First-principles data

Within r²SCAN+rVV10, rhombohedral Mn2CrI7 in R-3m, #166 is found to have a heat of formation of -0.56 eV atom⁻¹.
triclinic ordered Ba0.5Ca0.5PS3 in P-1, #2 was studied in GGA-PBE, where its heat of formation equals -1.12 eV atom⁻¹.
tetragonal Ta4CoRu2Os in I4/mmm, #139 was studied in r2SCAN meta-GGA, where its heat of formation equals -0.31 eV atom⁻¹.
monoclinic Cs2NiSbAs in P21/m, #11 was studied in r2SCAN meta-GGA, where its heat of formation equals -0.50 eV atom⁻¹.
trigonal Na3Nb3O6(BO3)2 in P31m, #157 was studied in r2SCAN meta-GGA, where its heat of formation equals -2.66 eV atom⁻¹.
Within r2SCAN meta-GGA, tetragonal Sc2RhIn8 in P4/mmm, #123 is found to have a heat of formation of -0.44 eV atom⁻¹.
hexagonal YMgAl in P-62m, #189 was studied in GGA-PBE, where its heat of formation equals -0.34 eV atom⁻¹.
Within r2SCAN meta-GGA, Co3Be4As in R-3m (no spin) is found to have a heat of formation of -0.07 eV atom⁻¹.